First-principles data

| formula | symmetry | case | method | electronic DOS in a window of about ±0.2 eV centered on the Fermi energy [states/eV per atom] |
|---|---|---|---|---|
| ZrNb3Al2C2 (11-20) surface | P3m1, no. 156 | 4.7 Å slab | optB88-vdW | 0.709 |
| Zr2Ge | - | (100) film, ca. 10 Å thick, outermost zirconium exchanged for hafnium | LDA | 1.108 |